Calculated properties

Crystal, Space group, System, Method, Remark, Highest phonon wavenumber at q = 0 (without LO–TO splitting) [cm-1]
Na2BaSrSb2, P-4m2, using the Na2BaSrAs2 cell parameters, N12, without LO-TO splitting, 179
BaCu2O4, I41/a, -, DFT-PBEsol, without LO-TO splitting, 671
MgPb2SnSe4, C2/m, at a pressure of 1 GPa, DFT-r2SCAN, without LO-TO splitting, 199
MgCdHg2S4, P3m1, -, DFT-r2SCAN, without LO-TO splitting, 353
HfSi3C4, R3m, -, PET-OMAD-S (machine-learned potential), without LO-TO splitting, 901
Ba2CN2Br2, C2/m, "biaxial ε∥ = -0.5%, (001) plane", r2SCAN+D4, without LO-TO splitting, 2007
Zn2C, P63/mmc, -, DFT (LDA), without LO-TO splitting, 470
LiBaP, P-6m2, -, DFT-PBEsol, without LO-TO splitting, 388